{"compound": "B_Si + H near the SiO₂/Si(001) interface", "system": "d_int = 7.8 Å (in Si, from interface #1)", "method": "HSE06", "remark": "one site in one model; shallow levels aren't counted", "stable charge q for EV ≤ EF ≤ EC of Si [e]": 0.00}
{"compound": "Si dangling bond (backed by two Si and one O) with added H near the interface of Al-doped HfO2/SiO2 on Si(001)", "system": "interface 4 (lower Si(001) face in contact with SiO₂), 0.5 Å into the Si", "method": "HISS", "remark": "one site in one model; shallow levels aren't counted; a lower structure may be missing", "stable charge q for EV ≤ EF ≤ EC of Si [e]": 0.00}
{"compound": "V_Si near the Si₃N₄/Si(111) interface", "system": "1.7 Å deep on the Si side of interface 1, 4 Si bonds at the site", "method": "HSE06", "remark": "one site in one model; shallow levels aren't counted; the defect moves or rebonds away from this site", "stable charge q for EV ≤ EF ≤ EC of Si [e]": 0.00}
{"compound": "O interstitial close to the Si(001)/HfO₂ interface", "system": "0.7 Å into the Si from interface 1, the upper (001) face of Si against HfO2, bonded to 2 Hf + 1 Si at charge 0, bonded to 3 Hf at charge -2", "method": "TASK", "remark": "one site in one model; shallow levels aren't counted; the defect moves or rebonds away from this site", "stable charge q for EV ≤ EF ≤ EC of Si [e]": 0.00}